1. NiCoMoS4 [Pmm2]: r²SCAN+rVV10 net moment 0.13 μB per atom
2. FeVO3 [R3c, No. 161]: r²SCAN+U largest altermagnetic splitting 0.15 eV, mean altermagnetic splitting 0.040 eV, lead of the best altermagnetic order over the best other 21.6 meV per magnetic atom